DFT results

Task: estimate the PBEsol on HSE06 geometries result for the complex formed by a vacant O site and an Al atom occupying a Hf lattice site in monoclinic hafnia (charge +2, spin 1/2, on the O site with 3 Hf at a mean 2.08 Å, about C1 symmetry, nucleus: O with 1 Al at 1.86 Å and 1 Hf at 2.13 Å, with the most spin).
Answer: a_iso(¹⁷O) -28.1 MHz, anisotropic ¹⁷O hyperfine coupling constant b (A∥ = a + 2b) -95.0 MHz, ¹⁷O quadrupolar coupling constant C_Q -8.43 MHz and net unpaired spin inside the atomic Voronoi polyhedron 0.626 electrons

Q: What does HSE06 give for the Ga self-interstitial in beta-gallium(III) oxide (#12) (charge +2, spin 1/2, about Cs symmetry, nucleus: O with 3 Ga at 1.84 to 1.94 Å, 4.53 Å from the atom with the most spin, mean of 2 alike) (remark: this charge is never the stable one)?
A: The a_iso(¹⁷O) is -4.02 MHz, the anisotropic ¹⁷O hyperfine coupling constant b (A∥ = a + 2b) is -0.29 MHz, the ¹⁷O quadrupolar coupling constant C_Q is 5.32 MHz, the EFG asymmetry parameter η is 0.39, the net unpaired spin inside the atomic Voronoi polyhedron is 0.002 electrons and the l = 1 component of the spin population in the atom's PAW sphere is 0.001 electrons.

Q: What does HSE06 give for a Cr atom occupying a Si lattice site in quartz (silica) (#154) (charge -1, spin 3/2, about C2 symmetry, nucleus: O with 1 Si at 1.58 Å and 1 Cr at 1.83 Å, 1.83 Å from the atom with the most spin, mean of 2 alike)?
A: The a_iso(¹⁷O) is 1.65 MHz, the anisotropic ¹⁷O hyperfine coupling constant b (A∥ = a + 2b) is 1.90 MHz, the ¹⁷O quadrupolar coupling constant C_Q is -4.04 MHz, the EFG asymmetry parameter η is 0.30, the net unpaired spin inside the atomic Voronoi polyhedron is 0.045 electrons and the N_s↑ − N_s↓ in the atom's PAW sphere is -0.001 electrons.

Q: What does r²SCAN on HSE06 geometries give for a Sc atom occupying an In lattice site in cubic indium(III) oxide (charge +1, spin 1/2, on the In site with 6 O at a mean 2.19 Å, about C1 symmetry, nucleus: O with 4 In at 2.12 to 2.30 Å, 2.74 Å from the atom with the most spin) (remark: in a test radical the isotropic part was over 25% off the all-electron value)?
A: The a_iso(¹⁷O) is -16.0 MHz and the anisotropic ¹⁷O hyperfine coupling constant b (A∥ = a + 2b) is -21.0 MHz.